Calculated properties

InGaZnO$_4$ quenched into the amorphous state at 270 K ps⁻¹, Zn atom (bonded to 4 O at 1.90 to 2.08 Å), no defects, quench #6 by HSE06 on r2SCAN geometries (remark: such values missed their lab check; a learned potential made the glass; the sign means little, as η is near 1) => electric quadrupole interaction constant C_Q(⁶⁷Zn) 28.8 MHz